Simulation summary

monoclinic CeHfO4 in P2_1, #4 by r2SCAN -> electronic permittivity 5.98, lowest optical vibration at Γ 79 cm⁻¹, highest vibration at Γ, with the longitudinal shift 710 cm⁻¹, mean frequency of the polar vibrations 155 cm⁻¹
rhombohedral HgHfF6 in R-3, #148 by r2SCAN -> electronic permittivity 2.40, lowest optical vibration at Γ 78 cm⁻¹, highest vibration at Γ, with the longitudinal shift 618 cm⁻¹
trigonal Bi4CdTe7 in P-3m1, #164 by r2SCAN -> electronic permittivity 22.12
tetragonal K3Ta(O2)4 in I-42m, #121 by r2SCAN -> electronic permittivity 2.60, lowest optical vibration at Γ 43 cm⁻¹, highest vibration at Γ, with the longitudinal shift 901 cm⁻¹, mean frequency of the polar vibrations 54 cm⁻¹
rhombohedral CsTlBi2S4 in R-3m, #166 by r2SCAN -> electronic permittivity 9.19
monoclinic Bi2HgSe2Br4 in C2/m, #12 by r2SCAN -> electronic permittivity 7.15, lowest optical vibration at Γ -10 cm⁻¹, highest vibration at Γ, with the longitudinal shift 231 cm⁻¹
monoclinic LaLuW2N6 in Pc, #7 by r2SCAN -> electronic permittivity 11.69
rhombohedral NaAcS2 in R-3m, #166 by r2SCAN -> electronic permittivity 4.46, lowest optical vibration 99 cm⁻¹, highest vibration at Γ, with the longitudinal shift 285 cm⁻¹, frequency of Na in step with its own copies 131 cm⁻¹